With r2SCAN+rVV10, we obtain for BiScO3 [C2/c] an energy of formation of -2.62 eV per atom.
Experimentally, SrCN2 (phase not stated) has a formation enthalpy of -72.5 kcal/mol (298 K). With r²SCAN, we obtain for beta-SrCN2 [R-3m, No. 166] an energy of formation of -0.98 eV per atom.
When BaS (NaCl type (B1), Fm-3m) is measured, the formation enthalpy is -440 kJ/mol (298 K). With r²SCAN, we obtain for BaS [Pm-3m] an energy of formation of -2.20 eV per atom.
With r²SCAN, we obtain for CaGa2S4 [Cccm, No. 66] an energy of formation of -1.30 eV per atom.